Calculated properties

crystal	space group	case	functional	remark	result	experimental value
CaMgAg	I4mm	-	PBEsol	-	mean Fermi speed 5.540 10⁵ m/s; Hill shear modulus 20.43 GPa; aggregate Young's modulus Y (VRH) 52.52 GPa; elastic constant C$_{11}$ 61.21 GPa; elastic constant C$_{12}$ 33.57 GPa; elastic constant C$_{13}$ 32.85 GPa	-
Nb$_{3}$PtN	Pmmm	-	PBEsol	-	heat of formation -0.7 eV/atom	-
ordered ZrSSe$_{0.5}$Te$_{0.5}$	P3m1	-	LDA	-	mean density of states in a window of roughly ±0.2 eV centred on E$_{F}$ 0.229 states/eV per atom	-
SrAl$_{2}$Y	Fm$\bar{3}$m	-	LDA	-	K$_{0}$ 52 GPa	-
YScIn$_{2}$N$_{4}$	I$\bar{4}$m2	+4.5% equibiaxial strain in (001)	PBEsol	-	volume 13 Å^3/atom	-
YNbO4	Cmc21	-	r2SCAN+rVV10	-	directionally averaged hole effective mass (harmonic mean) 2.079 m_e	-
Ti$_{2}$ZrSnS$_{8}$	Cm	-	r2SCAN+D3(BJ)	-	maximum zone-centre phonon frequency ω$_{max}$ of the modelled cell 379.6 cm^-1	-
Mg2SiO4	Fd-3m	-2.4% biaxial strain in the (001) plane	optPBE-vdW	-	strain energy E$_{s}$ 13.60 meV per atom; mean in-plane stress (negative in compression) -9.538 GPa	-
SrAg2Ga	R-3m	+1.6% uniaxial strain along [1-100], other dimensions held	HSE06	-	mean density of states in a window of roughly ±0.2 eV centred on E$_{F}$ 0.459 states/eV per atom; mean Fermi speed 7.218 10⁵ m/s; σ$_{uniaxial}$ (tensile > 0) 1.778 GPa	-
Fr3LaF6	I4/m	-	PET-MAD-S 1.6+D3(BJ) (machine-learned potential)	-	volume 27 Å^3/atom	-
rock-salt CaO	Fm-3m	+1.6% uniaxial strain along [110]	PBEsol	-	static dielectric constant 16	unstrained CaO (NaCl type, Fm-3m): static permittivity = 12
ordered Ge$_{0.7}$Si$_{0.3}$	R3m	-	PBEsol	-	volume 22 Å^3/atom	-
ordered In$_{0.5}$Al$_{0.5}$P	P3m1	2 GPa	r²SCAN	without LO-TO splitting	highest phonon wavenumber at q = 0 (without LO–TO splitting) 430 cm^-1	-
ZnPbSn$_{2}$Te$_{4}$	P2/m	-	PBEsol	-	K$_{0}$ 49 GPa	-
PbSnSeS	Pmm2	(100) plane strained biaxially by +3%, remaining dimensions unchanged	PBEsol	-	strain energy E$_{s}$ 15.57 meV per atom; mean in-plane stress (negative in compression) 2.939 GPa	-
TiAgSn	F$\bar{4}$3m	-	HSE06	not the ground state	calculated band gap 0.0 eV	-